RPBE on rescaled r2SCAN geometries run on WSi₂ (space group I4/mmm), free-standing (110) slab, 1.14 nm thick,, 5 atomic layers, with 5.6 F atoms/nm² adsorbed in an ordered layer on the top face (remark: this method missed its lab check on elements' work functions) finished: WF (avg. of top and bottom faces) = 5.07 eV